Formula	Symmetry	Case	Method	Remark	Result
ordered Hf$_{0.5}$Zr$_{0.5}$Se$_{1.75}$Te$_{0.25}$	Pm	-	B3PW91	-	theoretical E$_{g}$^dir 0.901 eV
Mg$_{2}$RuFeO$_{6}$	R3	R3 order with 100% unlike pairs	rVV10	doubtful: the result may owe much to the strain of another method's geometry	largest local magnetic moment (spin contribution) 2.138 μB
NbIr$_{2}$Cu$_{3}$Al$_{2}$	P3m1	-	HSE06	doubtful: it includes the strain energy of another functional's geometry	formation enthalpy -0.35 eV per atom
TlTaO$_{4}$	P2/c	-	SevenNet-l3i5+D3(BJ) (machine-learned potential)	-	bulk modulus B$_{0}$ 144 GPa